Simulation summary

Task: estimate the r2SCAN on r2SCAN+rVV10 geometries result for a freestanding (011)-oriented Hf₀.₅Zr₀.₅O₂ thin film 3 cation layers thick, cut from the ferroelectric orthorhombic Pca2_1 phase (polar axis c, Hf and Zr in alternate planes, bare, faces named by its polarization as cut) (remark: not checked against measurements; the film left that phase as it relaxed, and what it became depends on the search).
Answer: excess energy per surface area (mean of both faces, relative to the crystal) 1.488 J/m², energy relative to the bulk monoclinic (P21/c) phase 1215.2 meV per cation and vacuum level at the polarization's positive face minus that at its negative face -1.42 eV

Q: What does LDA on r2SCAN+rVV10 geometries give for a freestanding (001)-oriented ZrO₂ thin film 6 cation layers thick, cut from the ferroelectric orthorhombic Pca2_1 phase (polar axis c, with 1 × (O replaced by NH) on each face per 27 Å² cell, faces named by its polarization as cut) (remark: not checked against measurements; the film left that phase as it relaxed, and what it became depends on the search)?
A: The excess energy per surface area (mean of both faces, relative to the crystal and free NH3 and H2O at 0 K) is 2.340 J/m² and the energy relative to the bulk monoclinic (P21/c) phase and free NH3 and H2O at 0 K is 689.8 meV per cation.

Task: estimate the one-shot HSE06 on r2SCAN+rVV10 orbitals and geometries result for a freestanding (111)-oriented HfO₂ thin film 5 cation layers thick, cut from the ferroelectric orthorhombic Pca2_1 phase (polar axis c, with 2 × (O replaced by 2 F) on each face per 45 Å² cell) (remark: not checked against measurements; includes the effect of the field from its faces' net charge; it may have no barrier to the lower form; only metastable).
Answer: excess energy per surface area (mean of both faces, relative to the crystal and free HF and H2O at 0 K) -0.027 J/m², energy relative to the bulk monoclinic (P21/c) phase and free HF and H2O at 0 K 64.3 meV per cation and energy change from the bare film (per O replaced by 2 F, taking up HF and giving off H2O, negative if favorable) -1.940 eV